Calculated properties

* Mg₄HgS₅ (I4̄m2): r2SCAN meta-GGA total (electronic + ionic) dielectric constant 8.7
* YInGe2O7 (C2), +2% biaxial strain in the (001) plane, other dimensions held: DFT (PBEsol) total (electronic + ionic) dielectric constant 11.2
* ZnCdBe₂Se₄ (P3m1): GAM (remark: doubtful) total (electronic + ionic) dielectric constant 10.3
* Th₂NAsO (P3m1), (0001) in-plane biaxial strain of +1%: r2SCAN+D3(BJ)-ATM total (electronic + ionic) dielectric constant 25.2
* AlGa₂PAs₂ (Cm): DFT (PBEsol) (remark: doubtful) total (electronic + ionic) dielectric constant 13.3
* BiTlF6 (R-3): DFT (PBEsol) total (electronic + ionic) dielectric constant 9.5
* SnCuYS₃ (Ama2): r2SCAN meta-GGA total (electronic + ionic) dielectric constant 19.9
* InAl₃S₆ (Cm): DFT (PBEsol) total (electronic + ionic) dielectric constant 7.3
* W₂GaAlY₂O₁₂ (P3̄), keeping the Sc₂AlGaW₂O₁₂ lattice: DFT (PBEsol) total (electronic + ionic) dielectric constant 17.1
* Mg₃CdS₄ (R3̄m): DFT (PBEsol) total (electronic + ionic) dielectric constant 18.0
* NbTaLu₂O₈ (I4̄): DFT (PBEsol) total (electronic + ionic) dielectric constant 24.4
* LaAcK₂Te₄ (P2/m): r2SCAN meta-GGA total (electronic + ionic) dielectric constant 11.6